Computed values

| formula | method | remark | zero-frequency dielectric constant |
|---|---|---|---|
| amorphous (Al2O3)0.802(SiO2)0.198 | r2SCAN | a learned potential made the glass | 7.27 |
| amorphous Nb73La20Si7 oxide | r2SCAN | a learned potential made the glass | 22.1 |